DFT results

Compound, Space group, System, Theory, z_max − z_min of the non-H nuclei in the slab [Å], d_min (non-H atoms only) [Å]
Si(100) surface, C2/m, H-terminated 12.0 Å slab, HSE06, 10.51, 2.334